Computed values

Q: What does r2SCAN+rVV10 give for Cu6O16Sn5 (#2)?
A: The magnetic moment per atom is 0.0 Bohr magnetons per atom.

Q: What does DFT (r2SCAN) give for Ge2Mn2Y (#139)?
A: The magnetic moment per atom is 0.0 Bohr magnetons per atom.

Q: What does DFT (r2SCAN) give for Al2Ge (#11)?
A: The magnetic moment per atom is 0.0 Bohr magnetons per atom.

Q: What does DFT (r2SCAN) give for ZrCo3 (R-3m)?
A: The magnetic moment per atom is 0.9 Bohr magnetons per atom.

Q: What does r2SCAN+rVV10 give for AsO6Sc3 (#148)?
A: The magnetic moment per atom is 0.0 Bohr magnetons per atom.

Task: estimate the DFT (r2SCAN) result for FeSc (#12) (remark: the magnetic order is undecided).
Answer: magnetic moment per atom 0.8 Bohr magnetons per atom

Q: What does DFT (r2SCAN) give for NiW3 (#11)?
A: The magnetic moment per atom is 0.0 Bohr magnetons per atom.

Task: estimate the DFT (r2SCAN) result for Ag3GeInO5 (#13).
Answer: magnetic moment per atom 0.0 Bohr magnetons per atom

Q: What does r2SCAN+rVV10 give for AsCdSbSnTeZn (#156)?
A: The magnetic moment per atom is 0.0 Bohr magnetons per atom.

Task: estimate the DFT (PBEsol) result for TiNb4Te8 (P63/mmc) (remark: the magnetic order is undecided).
Answer: magnetic moment per atom 0.0 Bohr magnetons per atom

Task: estimate the DFT (r2SCAN) result for GdO2 (C2/m).
Answer: magnetic moment per atom 0.0 Bohr magnetons per atom

Task: estimate the DFT (r2SCAN) result for Fe2Co2B (Pmmn).
Answer: magnetic moment per atom 1.5 Bohr magnetons per atom

Task: estimate the DFT (r2SCAN) result for Ca2Cu2Si (#15).
Answer: magnetic moment per atom 0.0 Bohr magnetons per atom

Q: What does hybrid DFT (HSE06) give for germanium(IV) oxide (#62)?
A: The magnetic moment per atom is 0.0 Bohr magnetons per atom.

Q: What does DFT (r2SCAN) give for Al3C2Zr5 (#51)?
A: The magnetic moment per atom is 0.0 Bohr magnetons per atom.

Q: What does DFT (r2SCAN) give for FO4Sr2V (#14)?
A: The magnetic moment per atom is 0.0 Bohr magnetons per atom.

Task: estimate the DFT (r2SCAN) result for Al2O7Sb2Sr (#155).
Answer: magnetic moment per atom 0.0 Bohr magnetons per atom

Task: estimate the DFT (r2SCAN) result for Ba2GaSe3 (#28).
Answer: magnetic moment per atom 0.0 Bohr magnetons per atom

Task: estimate the r2SCAN+U+rVV10 result for AlBiNi2O6 (#74).
Answer: magnetic moment per atom 0.2 Bohr magnetons per atom

Task: estimate the r2SCAN+U result for Cr2Ho5O12 (#5) (remark: 4f moments left out; the magnetic order is undecided).
Answer: magnetic moment per atom 0.2 Bohr magnetons per atom

Task: estimate the DFT (r2SCAN) result for C2Mo7 (#4).
Answer: magnetic moment per atom 0.0 Bohr magnetons per atom

Q: What does DFT (PBEsol) give for C2Cr2PTa (#194)?
A: The magnetic moment per atom is 0.0 Bohr magnetons per atom.

Task: estimate the DFT (PBEsol) result for CoPdGe (Cmcm).
Answer: magnetic moment per atom 0.0 Bohr magnetons per atom

Task: estimate the DFT (r2SCAN) result for dialuminum triselenide (#9).
Answer: magnetic moment per atom 0.0 Bohr magnetons per atom

Q: What does r2SCAN+rVV10 give for AsLa4O2 (#166)?
A: The magnetic moment per atom is 0.0 Bohr magnetons per atom.

Q: What does r2SCAN+rVV10 give for MgSc2Te6W (#11)?
A: The magnetic moment per atom is 0.0 Bohr magnetons per atom.

Q: What does DFT (r2SCAN) give for ZrCo2Rh5 (P4/mmm)?
A: The magnetic moment per atom is 0.0 Bohr magnetons per atom.

Q: What does r2SCAN+U give for CuInO3 (Pnma)?
A: The magnetic moment per atom is 0.0 Bohr magnetons per atom.

Q: What does r2SCAN+rVV10 give for wurtzite beryllium telluride?
A: The magnetic moment per atom is 0.0 Bohr magnetons per atom.

Task: estimate the r2SCAN+rVV10 result for Sc2Te5V (#12) (remark: the magnetic order is undecided).
Answer: magnetic moment per atom 0.3 Bohr magnetons per atom

Task: estimate the DFT (r2SCAN) result for Zr3Pt4Sb4 (Pc).
Answer: magnetic moment per atom 0.0 Bohr magnetons per atom

Q: What does DFT (r2SCAN) give for Co10GeNi5Pt4 (#123) (remark: the magnetic order is undecided)?
A: The magnetic moment per atom is 1.2 Bohr magnetons per atom.